DFT results

Q: What does HSEsol+SOC give for PtAl7 (P2/m, monoclinic)?
A: The mean density of states in a window of roughly ±0.2 eV centred on E_F is 0.256 states/eV per atom.

Q: What does MS-B86bl give for TiAgGa (Amm2, orthorhombic) (in the ScAgGa lattice)?
A: The computed band gap is 0.00 eV.

Q: What does r²SCAN give for Ca2Si3GeO10 (P-1, triclinic)?
A: The heat of formation is -2.93 eV atom⁻¹.

Task: estimate the rVV10 result for BaPbI (R-3m, rhombohedral) (+3% axial strain in the [11-20] direction) (remark: without LO-TO splitting).
Answer: maximum zone-center phonon frequency (no LO-TO splitting) 112 cm⁻¹